DFT results

TaNbNi2B2 in Pmn21
functional: PBE
crystallographic density Dx: 10.32 g/cm3
formation energy ΔEcp relative to the most competing phases: -5 meV/atom
cohesion energy: 6.80 eV/atom
density of states at the Fermi level: 0.13 per eV per atom

ZnMnCrO4 in C2/c
functional: r2SCAN
crystallographic density Dx: 5.37 g/cm3
formation energy ΔEcp relative to the most competing phases: 11 meV/atom
cohesion energy: 4.92 eV/atom
observed: ZnMnCrO4 (I41/amd): density 5180 kg/m³, or 5.18 g/cm³

Rb2CuFeCl6 in C2/m
functional: r²SCAN+U+rVV10
crystallographic density Dx: 3.32 g/cm3
formation energy ΔEcp relative to the most competing phases: 7 meV/atom

Na2CuAs in Cmcm
functional: r²SCANh
average volume per atom: 20.7 Å^3/atom

MnGeF6 in R-3
functional: r²SCAN+U
energy required to liberate one F2 molecule: 6.85 eV per molecule
mass of F2 liberated in step 1 per unit mass of starting material: 31.5 %

beta-PbO
functional: rev-vdW-DF2
net magnetization: 0.00 μB/atom

YAu2 in I4/mmm
functional: PBE
crystallographic density Dx: 12.57 g/cm3
formation energy ΔEcp relative to the most competing phases: -75 meV/atom
cohesion energy: 4.30 eV/atom
density of states at the Fermi level: 0.38 per eV per atom

CdV2O4 in I41/a
functional: HSE06
net magnetization: 0.00 μB/atom